Computed values

1. a-SiO$_2$ terminated by OH at an areal density of 4.1 nm⁻², band of the antisymmetric Si-O stretch of O bonded to two Si (one mode per cell) at the reacting site after the step O-H* + SiPh(OMe)3 → O-SiPh(OMe)2* + MeOH, 1.5 nm² cell: r2SCAN+rVV10 (remark: one small patch, and a learned potential made the glass; the product may have lower forms) mean internuclear distance r of the bonds taking part in the stretch 1.639 angstrom, k$_∥$ (Cartesian, interatomic, along the bond) 22.9 eV/Å², fraction of the band's vibrational character from the assigned motion 52 %
2. fully passivated Si(100)-2×1 with one NH$_2$ on each dimer atom along one side of the row and one H on each along the other, band of the antisymmetric N-H stretch of weakly hydrogen-bonded NH2 bonded to Si (one mode per cell) at the reacting site after the step N-H* + SiMe3(NMe2) → N-SiMe3* + HNMe2, 1.2 nm² cell: r2SCAN+rVV10 (remark: the product may have lower forms) mean internuclear distance r of the bonds taking part in the stretch 1.013 angstrom, k$_∥$ (Cartesian, interatomic, along the bond) 41.4 eV/Å², H-bond length d(H···C) 2.49 angstrom
3. β-Si3N4(0001) with 6.0 NH2 and 6.0 NH per nm², band of the antisymmetric N-H stretch of hydrogen-bonded NH2 bonded to Si (one mode per cell) at the reacting site after the step N-H* + Hf(MeCp)2Me(OMe) → N-Hf(MeCp)2(OMe)* + CH4, 1.5 nm² cell: r2SCAN+rVV10 (remark: the product may have lower forms) mean internuclear distance r of the bonds taking part in the stretch 1.011 angstrom, k$_∥$ (Cartesian, interatomic, along the bond) 41.8 eV/Å², H-bond length d(H···N) 2.11 angstrom
4. hydroxylated α-Al2O3(0001), with 15.3 bridging OH per nm², band of the O-H stretch of OH bonded to two Al (the lower in wavenumber of 2 such; 2 modes per cell) at the reacting site before the step O-H* + Hf(MeCp)2Me(OMe) → O-Hf(MeCp)2(OMe)* + CH4, 1.4 nm² cell: rev-vdW-DF2 mean internuclear distance r of the bonds taking part in the stretch 0.972 angstrom